| compound | symmetry | system | functional | remark | formation energy E_f [eV] |
|---|---|---|---|---|---|
| tetragonal Ir2PdSi2 | P4/mbm | V_Ir⁰ center, relative to the pure elements, supercell of 40 atoms | PBEsol | - | 1.2 |
| trigonal Ga2B4As3Sb3 | P3m1 | V_Ga⁰ center (next to 4 As), relative to the pure elements, supercell of 36 atoms | PBEsol+D3(BJ) | doubtful: it includes the strain energy of another functional's geometry | 1.7 |
| orthorhombic Mg2AgF5 | Cmcm | V_F⁰ center (site 1 of 3), relative to the pure elements, supercell of 48 atoms | HSE06 | - | 5.5 |
| tetragonal Ta4FeZn | P4/mcc | Fe_Zn⁰ center, relative to the pure elements, supercell of 24 atoms | PBEsol | - | -0.3 |
| tetragonal Rh4Ni | I4/m | Ni_Rh⁰ center, supercell of 30 atoms, under rhodium-rich conditions | r2SCAN+rVV10 | doubtful: it includes the strain energy of another functional's geometry | 0.1 |
| tetragonal K2TiWN4 | I-4 | Cu_i⁰ center, relative to the pure elements, supercell of 40 atoms | HSE06 | doubtful: it includes the strain energy of another functional's geometry | 2.9 |
| tetragonal K2Sc2As2O | I4/mmm | As_i⁰ center, relative to the pure elements, supercell of 35 atoms | N12 | doubtful: it includes the strain energy of another functional's geometry | 1.7 |
| trigonal ordered HgS0.5Se0.5 | P3m1 | V_Hg⁰ center (next to 3 S and 1 Se), relative to the pure elements, supercell of 36 atoms | PBEsol | - | 2.0 |
| tetragonal HfZr4C4 | I4/m | V_Zr⁰ center, relative to the pure elements, supercell of 36 atoms | r2SCAN+SOC | doubtful: it includes the strain energy of another functional's geometry | 6.9 |
| hexagonal RbMgCl3 | P63/mmc | V_Rb⁰ center (site 2 of 2), relative to the pure elements, supercell of 40 atoms | SevenNet-0 (machine-learned potential) | - | 3.9 |
| beta-InSe | - | V_In⁰ center, supercell of 32 atoms, under selenium-rich conditions | rev-vdW-DF2 | - | 1.5 |
| InAsS3 | - | V_S⁰ center (next to 1 As and 2 In) in a sheet, relative to the pure elements, supercell of 20 atoms | HSE06 | doubtful: it includes the strain energy of another functional's geometry | 1.4 |
| Al | - | O_i⁰ center, relative to the pure elements, supercell of 27 atoms | r2SCAN | doubtful | -3.7 |
| triclinic Ni3Si4 | P-1 | V_Ni⁰ center (10-fold site), supercell of 35 atoms, under nickel-rich conditions | r2SCAN | - | 1.7 |
| trigonal Mg3Y3PtPd2 | P31m | V_Y⁰ center, relative to the pure elements, supercell of 54 atoms | HSE06 | doubtful: it includes the strain energy of another functional's geometry | 2.6 |
| orthorhombic K2P3 | Fddd | V_P⁰ center (site 1 of 2), supercell of 40 atoms, under potassium-rich conditions | PBEsol | - | 0.4 |
| monoclinic Ca2CdI6 | C2/m | V_I⁰ center (next to 2 Ca and 1 Cd), relative to the pure elements, supercell of 27 atoms | r2SCAN+D3(BJ) | - | 3.4 |
| In3Ga4AlSb8 | Cm | neutral Ga vacancy (site 4 of 4), 48-atom cell, from the pure elements | r2SCAN+rVV10 | doubtful: it includes the strain energy of another functional's geometry | 2.6 |
| tetragonal Pt8Sb | I4/mmm | V_Pt⁰ center (next to 11 Pt and 1 Sb), supercell of 27 atoms, under antimony-rich conditions | r2SCAN+rVV10+SOC | doubtful: it includes the strain energy of another functional's geometry | 1.0 |
| trigonal HfZrTa2Te8 | P-3m1 | Te_i⁰ center, relative to the pure elements, supercell of 36 atoms | r2SCAN+D3(BJ) | doubtful: the cells may differ in a second way, such as a distortion that only some of them made, so their differences needn't come from the stated change | 1.7 |
| cubic TiCu5 | F-43m | Ti_Cu⁰ center (16-fold site), supercell of 24 atoms, under copper-rich conditions | r2SCAN | - | 0.4 |
| cubic Nb15In | Pm-3m | V_Nb⁰ center (site 4 of 4), supercell of 32 atoms, under indium-rich conditions | PBEsol | - | 2.7 |
| triclinic Sr3Zn3Al | P-1 | V_Zn⁰ center (next to 2 Zn), relative to the pure elements, supercell of 28 atoms | MACE-MPA-0 (machine-learned potential) | - | 0.7 |
| Y3AlN | Cmcm | neutral Y vacancy (15-fold site), 30-atom cell, from the pure elements | r2SCAN | - | 2.8 |
| trigonal In3GaAl4P8 | P3m1 | Ga_In⁰ center (site 1 of 3), relative to the pure elements, supercell of 48 atoms | LDA | doubtful: it includes the strain energy of another functional's geometry | -0.4 |
| Sr2MgIn7 | P-4m2 | neutral Sr-on-Mg antisite, 40-atom cell, from the pure elements | PET-MAD-S 1.6 (machine-learned potential) | - | 0.3 |
| cubic Mg3ZrIr4 | Im-3m | V_Zr⁰ center, relative to the pure elements, supercell of 32 atoms | HSE06 | doubtful: it includes the strain energy of another functional's geometry | 6.1 |
| orthorhombic LaGaSe2 | Pmc21 | V_La⁰ center, relative to the pure elements, supercell of 32 atoms | PET-OMAD-S (machine-learned potential) | - | 5.1 |
| Rb2K2OBr2 | I4/mmm | neutral K-on-Rb antisite, 35-atom cell, from the pure elements | PBEsol | - | 0.0 |
| monoclinic BaLaNiBiO6 | Cm | V_Ba⁰ center, relative to the pure elements, supercell of 40 atoms | SCAN+rVV10 | doubtful: it includes the strain energy of another functional's geometry | 8.1 |
| tetragonal BaZn3Ga | I4mm | V_Ga⁰ center, relative to the pure elements, supercell of 25 atoms | HSE06 | doubtful: it includes the strain energy of another functional's geometry | 1.1 |
| orthorhombic Sc4In3N7 | Imm2 | V_N⁰ center (site 1 of 7), relative to the pure elements, supercell of 28 atoms | LDA | doubtful: it includes the strain energy of another functional's geometry | 2.9 |